First-principles data

Q: What does r2SCAN give for a N–Si defect pair (N$_\text{C}$–Si$_\text{C}$) in 4H-CSi (polytype 4H, defect charge -1, on two C sites with C–Si distances of 1.89 Å (×4) and 1.88–1.90 Å (×4), respectively) (remark: such values missed their lab check)?
A: The initial-state C 1s core-level binding-energy shift relative to the perfect crystal, averaged over 2 atoms 2.7 Å from the defect center is -0.27 eV, the initial-state C 1s core-level binding-energy shift relative to the perfect crystal, averaged over 2 atoms 2.9 Å from the defect center is -0.65 eV, the initial-state C 1s core-level binding-energy shift relative to the perfect crystal, averaged over 2 atoms 3.9 Å from the defect center is -0.36 eV and the C 1s binding energy shift relative to defect-free bulk in the initial-state approximation (single atom 4.4 Å from the defect centre) is -0.46 eV.